Simulation summary

Calculations on Y6Rh2In [Immm] with r2SCAN meta-GGA yield a states at the Fermi level per eV per atom of its element (Y 4d) of 0.80, a states at the Fermi level per eV per atom of its element (Rh 4d) of 0.16, a states at the Fermi level per eV per atom of its element (In 5s) of 0.027 and a states at the Fermi level per eV per atom of its element (In 5p) of 0.31.
With r²SCAN+rVV10, we obtain for TaP4S6Cl5 [P-1] a distance to the next valence band of 0.00 eV.